Computed values

Within r2SCAN+rVV10, the band of the symmetric N-C stretch of CH3 bonded to N (mixed with the rock of CH3 bonded to N; Si-N stretch of N bonded to two C and Si; the higher in wavenumber of 2 such; one mode per cell) at the reacting site after the step O-H* + SiMe2(NMe2)2 → O-SiMe(NMe2)2* + CH4 on α-cristobalite SiO2(101) with 4.9 single silanols per nm² (1.6 nm² cell) (remark: such values missed their lab check in r2SCAN+rVV10; the product may have lower forms) is found to have a harmonic frequency of 1020 cm⁻¹ and a harmonic frequency of the deuterated isotopologue (D replacing H) of 856 cm⁻¹.